Simulation summary

Compound & System & Method & Remark & Result \\
\hline
gaseous Ti(NMe2) & name: (dimethylamido)titanium & PBE0-D3(BJ)//ωB97X-D3(BJ) & the doublet is spin-contaminated, so the true gap may differ much; a ground state's spin is unsure & Eel(doublet) − Eel(quartet) 0.38 eV \\
hydroxylated rutile SnO2(110), with 4.7 terminal OH and 4.7 bridging OH per nm² & reaction OH* + BuSH → SBu* + H2O (BuSH = butanethiol), 1.29 nm² cell & r2SCAN+rVV10 & this method missed its lab check on barriers; sensitive to the slab's thickness & ΔE‡ (from the adsorbed state) 1.21 eV; TS energy relative to separated reactants 0.54 eV \\
the reaction SiCl3I* → SiCl2I* + Cl* on Ni/Si-terminated NiSi(111) & - & harmonic transition-state theory on optB88-vdW//rev-vdW-DF2 & the same calculation in rev-vdW-DF2 missed its lab check on barriers & log10 of the rate constant of the forward reaction in s⁻¹ at 200 °C 6.2; log10 of the rate constant of the forward reaction in s⁻¹ at 300 °C 7.5; log10 of the rate constant of the forward reaction in s⁻¹ at 400 °C 8.4; log10 of the reverse rate coefficient in s⁻¹ per surface site at 300 °C, for unit coverages of the reacting species -6.5; log10 of the reactive uptake coefficient per gas-surface collision at T = 300 °C -3.8 \\
amorphous In-Ga oxide (In:Ga = 1:2) & O atom (of those within 4 Å) whose 1s level changes most at an O vacancy holding one H (charge +1) & r2SCAN ΔSCF & not checked against measurements; a learned potential made the glass; without the cell's charged background, about 0.2 eV higher per unit of positive charge; some sites include a lasting rearrangement of the glass & average O 1s chemical shift from the mean oxygen binding energy in the defect-free film (6 sites) 0.33 eV; lowest of 6 site-resolved oxygen 1s binding-energy shifts, with the oxygen mean in the defect-free film taken as zero -0.09 eV; O 1s BE shift vs. the defect-free film's O mean (highest of 6 sites) 0.83 eV \\
non-crystalline SiO2 carrying 4.1 Si-CH3 terminations per nm² of surface & C atom (in C2H4; bonded to 2 H and C, and to Si of the surface) of reacted C2H4 (turned into C3H7 (with CH3 from the slab, on Si)), coverage 0.69 per nm² & HSE06 ΔSCF on r2SCAN+rVV10 geometries & its lab check passed, but had no case like this; one small patch, and a learned potential made the glass; other products may be lower & carbon 1s ionisation energy referred to the adsorbate-free surface's vacuum level after calibration against a single measured line 289.40 eV \\
substitutional defect N_Mo in an unsupported MoSi2N4 sheet one monolayer thick & - & HSE06 hybrid DFT & such values missed their lab check & charge-state transition level (+/0) referenced to the VBM 0.32 eV; charge-state transition level (+/0) under the CBM 1.96 eV; defect level ε(+1/0) with respect to the vacuum level -5.47 eV; charge-state transition level (0/-) referenced to the VBM 1.23 eV; charge-state transition level (0/-) under the CBM 1.05 eV; defect level ε(0/-1) with respect to the vacuum level -4.56 eV \\
the reaction cyclo[CH(SiH3)CHCHCHCH]* → (Cp)* + SiH3* on Si-terminated TaSi2(10-12) & - & r2SCAN+rVV10//rev-vdW-DF2 & the same calculation in rev-vdW-DF2 missed its lab check; an adsorbed state has a lower form, perhaps behind a barrier & activation barrier relative to the adsorbed reactant 0.31 eV \\
a-Al2O3 with a surface OH coverage of 7.2 per nm² & reaction O-[C3H9Si]* + Hf(NMe2)4 → O-Hf(NMe2)3* + [C3H9Si]NMe2 (Hf(NMe2)4 = tetrakis(dimethylamido)hafnium) at a full inhibitor layer of (dimethylamino)trimethylsilane (bound by SiMe3(NMe2) + H* → SiC3H9* + C2H7N; 2.7 per nm²), 1.11 nm² cell & rev-vdW-DF2//r2SCAN+rVV10 & not checked against measurements; one patch of a glass that a learned potential made; the slab has a lower form & final-state energy with products adsorbed, relative to reactants at infinite separation 0.42 eV; ΔEr for non-interacting reactants going to non-interacting products -0.13 eV \\